Calculated properties

At the LAK on r2SCAN geometries level, In<sub>2</sub>O<sub>3</sub>:I (Ia-3, [I] = 4.8×10²⁰ cm⁻³, 1.04% of O sites) (periodic dopants in the neutral charge state, lattice vectors of the r2SCAN-relaxed undoped host, spin-orbit effects omitted) (remark: not checked against measurements) shows a calculated average energy of the next-to-lowest dopant band within the band gap, referenced to the valence-band maximum of 0.48 eV, a calculated second-lowest in-gap impurity band bottom above the VBM of 0.47 eV, a calculated upper edge of the second-lowest in-gap impurity band relative to the VBM of 0.49 eV, a fractional occupancy of the second-lowest impurity band within the band gap of 100 %, a second-lowest in-gap impurity-band weight on I of 22 % and a localization on the atoms neighbouring I of the second-lowest in-gap impurity band of 4 %.

At the LAK on r2SCAN geometries level, MgZnO<sub>2</sub> in space group Pmc2₁ with 3.12% Ge substitution on the Mg sublattice, 6.6×10²⁰ cm⁻³ (atomically ordered alloy, neutral dopants on a regular lattice, r2SCAN cell of the dopant-free crystal, SOC off) (remark: not checked against measurements) shows a calculated average energy of the next-to-lowest dopant band within the band gap, referenced to the valence-band maximum of 1.53 eV, a calculated second-lowest in-gap impurity band bottom above the VBM of 1.46 eV, a calculated upper edge of the second-lowest in-gap impurity band relative to the VBM of 1.55 eV, a fractional occupancy of the second-lowest impurity band within the band gap of 100 %, a second-lowest in-gap impurity-band weight on Ge of 29 % and a localization on the atoms neighbouring Ge of the second-lowest in-gap impurity band of 53 %.